Computed values

Ag2BaGeS4 (I222) by r2SCAN with spin–orbit coupling => spin splitting ΔE_VB 0.00 meV, valence-band spin-splitting constant 0.06 eV Å, conduction-electron spin splitting 0.00 meV
ZnCu2SiTe2Se2 (Fmm2) by r2SCAN with spin–orbit coupling => spin splitting ΔE_VB 11 meV, valence-band spin-splitting constant 0.44 eV Å, conduction-electron spin splitting 13 meV, conduction-band spin-splitting coefficient α 0.40 eV Å
C6H4Au2Cl6N2S2 (C2/c) by r2SCAN with spin–orbit coupling => spin splitting ΔE_VB 0.00 meV, valence-band spin-splitting constant 0.00 eV Å, conduction-electron spin splitting 0.00 meV, conduction-band spin-splitting coefficient α 0.00 eV Å
CdTl2Br3F (Immm) by r2SCAN with spin–orbit coupling => spin splitting ΔE_VB 0.00 meV, valence-band spin-splitting constant 0.00 eV Å, conduction-electron spin splitting 0.00 meV, conduction-band spin-splitting coefficient α 0.00 eV Å